GGA-PBEsol gives the (001) orthorhombic WCr$_{2}$Si$_{6}$ surface in C222 (12.8 Å thick film) (remark: doubtful) a surface energy γ of 2.11 J/m^2. GGA-PBE predicts that an As$_\text{P}$ center in tetragonal GaPO$_{4}$ in I-4 (sublattice concentration 1/5) has a unit cell dimension a of 5.034 Å, a lattice parameter c of 7.522 Å, a mean dopant-site bond length (CN = 4) of 1.715 Å and an atomic volume change ΔΩ/Ω$_{0}$ of 1.738 %.